Calculated properties

We ran DFT (r2SCAN) on YTaAl in P4/nmm and found that its mean Bader charge (Y) is 1.52 e, its mean Bader charge (Ta) is -0.30 e and its mean Bader charge (Al) is -1.23 e.
We ran DFT (r2SCAN) on IrLaGeO in P4/nmm and found that its states at Fermi level with spin-orbit coupling is 0.20 per eV per atom.
We ran DFT (r2SCAN) on CaBaGe in P4/nmm and found that its formation energy is -0.72 eV per atom.
We ran hybrid DFT (HSE06) on MoWErNaO8 in I-4 (remark: 4f levels left out) and found that its calculated band gap is 4.73 eV.
When C7H7Cl2CuNO in P-1 is calculated with r2SCAN+rVV10, the effective density of valence states at 300 K is 8.4e+20 per cm³, the distance to the next valence band of its spin is 0.00 eV and the distance to the valence top of the other spin is 0.02 eV.
When Y3Ca5S8 in R-3m is calculated with DFT (r2SCAN), the reflectance (450 nm) is 7 %, the reflectance (550 nm) is 3 %, the reflectance (633 nm) is 16 % and the reflectance (650 nm) is 26 %.
When In2PtRh in P4/mmm is calculated with DFT (r2SCAN), the electrons per atom (filled shells, Pt 5d) is 9.1, the band centre from the Fermi level (filled shells, Pt 5d) is -3.60 eV, the electrons per atom (filled shells, Rh 4d) is 8.5, the band centre from the Fermi level (filled shells, Rh 4d) is -2.45 eV, the electrons per atom (filled shells, In 5s) is 1.0 and the band centre from the Fermi level (filled shells, In 5s) is -7.17 eV.
When La3ScAl2O9 in P-3m1 is calculated with DFT (r2SCAN), the bulk over shear modulus is 1.63, the longitudinal sound speed is 7.47 km/s, the transverse sound speed is 4.34 km/s, the mean sound speed is 4.81 km/s, the Debye temperature is 633 K and the minimum lattice thermal conductivity is 1.8 W/(m K).
When In3Ni2Y in P6/mmm is calculated with DFT (r2SCAN), the absorption of a small sphere in water (400 to 700 nm) is 16 μm²/μm³ and the absorption of a small sphere in water (700 to 1350 nm) is 9.1 μm²/μm³.
We ran hybrid DFT (HSE06) on CoMgF5 in C2/c and found that its calculated band gap is 4.22 eV.
We ran r2SCAN+U on Ba3CoSb2O9 in P63/mmc and found that its mean electron effective mass is 0.39 electron masses.
When TaRhPt2 in P4/mmm is calculated with DFT (r2SCAN), the electrons per atom (filled shells, Ta 5d) is 3.7, the band centre from the Fermi level (filled shells, Ta 5d) is -4.36 eV, the electrons per atom (filled shells, Rh 4d) is 8.3, the band centre from the Fermi level (filled shells, Rh 4d) is -3.35 eV, the electrons per atom (filled shells, Pt 5d) is 8.9 and the band centre from the Fermi level (filled shells, Pt 5d) is -4.54 eV.
When CuSc4C2Sb in P-6m2 is calculated with DFT (r2SCAN), the field gradient Vzz (Cu) is 1.79 ×10²¹ V/m², the field gradient's asymmetry (Cu) is 0.00, the quadrupole coupling size (Cu) is 9.54 MHz, the highest NQR line (Cu) is 4.77 MHz, the field gradient Vzz (C) is 0.61 ×10²¹ V/m² and the field gradient's asymmetry (C) is 0.00.
When Pd5Au2 in C2/c is calculated with DFT (r2SCAN), the electrons per atom (filled shells, Pd 4d) is 9.3, the band centre from the Fermi level (filled shells, Pd 4d) is -2.22 eV, the electrons per atom (filled shells, Au 5d) is 9.7 and the band centre from the Fermi level (filled shells, Au 5d) is -3.92 eV.
When C6H24I2N4O2 in P21/c is calculated with r2SCAN+rVV10, the mean electron effective mass is 0.96 electron masses.
We ran hybrid DFT (HSE06) on MgSr2S3 in Pnma and found that its calculated band gap is 3.55 eV.
We ran DFT (r2SCAN) on FeTl3O6 in Cmc21 and found that its mean Bader charge (Tl) is 1.62 e, its mean Bader charge (Fe) is 1.73 e and its mean Bader charge (O) is -1.10 e.
When Pu3CdK2O12 in P2/c is calculated with r2SCAN shifted to the HSE06 gap, the calculated onset above band gap is 0.04 eV, the onset of direct absorption at 10 per μm is 3.42 eV, the direct absorption at 589 nm is 0.00 per μm and the efficiency of an ideal solar cell 0.5 μm thick by direct absorption is 8.7 %.
When AgCuBaAs2 in I-4m2 is calculated with DFT (r2SCAN), the plasma frequency is 2.61 eV, the rms Fermi velocity is 4.24 ×10⁵ m/s, the resistivity times mean free path is 33.8 ×10⁻¹⁶ Ω m², the lowest plasma frequency is 2.56 eV, the highest plasma frequency is 2.71 eV and the resistivity times mean free path along best axis is 28.6 ×10⁻¹⁶ Ω m².
We ran r2SCAN+U on CrPdF6 in P-1 and found that its largest spin moment within a sphere is 2.29 μB.
We ran DFT (r2SCAN) on Sc6InGa2 in Immm and found that its electrons per atom (filled shells, Ga 4s) is 1.2, its band centre from the Fermi level (filled shells, Ga 4s) is -6.61 eV, its electrons per atom (filled shells, Ga 4p) is 2.8 and its band centre from the Fermi level (filled shells, Ga 4p) is -2.13 eV.
When BaC4O4 in I4/mcm is calculated with DFT (r2SCAN), the mean electron effective mass is 4.30 electron masses.
When RbMn(SO4)2 in C2/m is calculated with r2SCAN+U, the hole mass (along a) is 3.3 m_e and the hole mass (along b) is 8.7 m_e.
We ran DFT (r2SCAN) on Sr2MoO5 in P1 and found that its elastic constant (C45) is -1.3 GPa, its elastic constant (C46) is 0.4 GPa and its elastic constant (C56) is -0.1 GPa.